Compound	Space group	System	Theory	Remark	Result	measured
trigonal MnFeNi2Ge2	P-3m1	(1+1) SL	revPBE	doubtful: it includes the strain energy of another functional's geometry	energy of formation -0.17 eV per atom	-
Sb2Se2Te	-	2D form, parallel bilayer, Se-on-Te stacking	DFT-LDA	-	binding energy of the two layers 0.317 J/m²	-
In3As2P	P3m1	-	GGA-PBEsol	-	density 5.325 g/cm³; mean distance to the nearest neighbour 2.591 Å; lattice constant a 4.257 Å; lattice constant c 10.44 Å; mean distance from P to its 4 nearest neighbours 2.575 Å	-
rhombohedral AgNbO3	R-3c	-	LAK	-	mean electron mass 0.47 electron masses	-
GaN	-	-	GGA-PBEsol	-	static permittivity 10.4	static permittivity 8.9 (2H)
Pd4SiGe3	Pm	-	PET-OMat-S (machine-learned potential)	-	energy of formation -0.46 eV per atom	-
monoclinic PtRuNi2Si4	Pm	-	GGA-PBEsol	-	energy of formation -0.62 eV per atom	-
rhombohedral ordered Al0.5Ga0.5P0.5As0.5	R3m	-	GLLB-SC	-	hole mass (harmonic mean over directions) 0.255 m_e	-
h-ScN	P63/mmc	-	GGA-PBE	-	hole mass (harmonic mean over directions) 0.341 m_e	-
CuAu-ordered GaAs0.5P0.5	-	(1+1) SL	DFT-LDA	-	elastic Debye temperature 380.1 K	-
InTe	-	2D form, bilayer, one layer rotated by 180°, Te directly above Te	r²SCAN+D4	-	calculated band gap 1.62 eV	-
trigonal InSn	P3m1	(4+4) SL	r2SCAN meta-GGA	-	density of states within about 0.4 eV of the Fermi level 0.496 states/eV per atom	-
trigonal MnFeCo4Ni2	P3m1	(1+1) SL	SevenNet-0 (machine-learned potential)	-	energy of formation 0.05 eV per atom	-
Gd2LaYO6	P3m1	2 + 2 superlattice	GGA-PBEsol	-	density 7.445 g/cm³; mean distance to the nearest neighbour 2.318 Å; lattice constant a 3.743 Å; lattice constant c 23.47 Å; mean distance from La to its 7 nearest neighbours 2.465 Å; mean distance from Y to its 7 nearest neighbours 2.379 Å	-
orthorhombic PbTiO3	Amm2	-	GGA-PBEsol	doubtful	mean electron mass 0.81 electron masses	-
hexagonal NbSiC2	P6_3mc	-	PET-OMAD-S (machine-learned potential)	-	elastic constant C44 47.50 GPa; highest zone-centre vibration of the computed cell 717.4 cm⁻¹	-